DFT results

crystal; space group; method; result
Hg2C; Fm-3m; HSE; "density of states within about 0.2 eV of the Fermi level 0.227 states/eV per atom; mean Fermi velocity 6.016 10⁵ m/s"
trigonal NbW2S5Se; P3m1; rev-vdW-DF2; density of states within about 0.2 eV of the Fermi level 0.469 states/eV per atom